When the etch step SF4(g) → F (on 1 Al) + SF3 (near the surface, with no covalent bond to it), where the SF3 is held as a cation (SF4 breaking its S-F bond) on bare α-Al2O3(0001) slab (1.37 nm² surface cell) is calculated with r2SCAN+rVV10, the change in the cell's outward dipole (with the products adsorbed, from the surface before the step) is -0.32 e Å.
We ran LDA on r2SCAN+rVV10 geometries on an Y_Hf–V_O pair at the 180° domain wall lying in the (010) plane of the polar o-phase (Pca2₁) of HfO2 (opposite sign of tetragonal distortion in the two domains, no polar-layer offset, local Pbca structure, defect of charge +1 at fractional coordinates (0, 0, 0) and (0.25, -0.25, -0.25) of the paraelectric parent, 3-coordinated oxygen site, wall area 53 Å² per defect, oxygen crosses the cation plane as the wall moves) (remark: not checked against measurements; the defect partly reverses its neighbours; the defect changes its form as the wall passes; a layer can be half reversed, so the wall's places are only nominal; a lower path may be missing; uncorrected for its images' field, which can attract the wall) and found that its barrier for the wall to step through the defect (easier direction) is 0.982 eV, its barrier for the wall to step through the defect (harder direction) is 1.284 eV, its highest overall climb for the wall to pass the defect (easier direction) is 1.319 eV and its highest overall climb for the wall to pass the defect (harder direction) is 1.435 eV.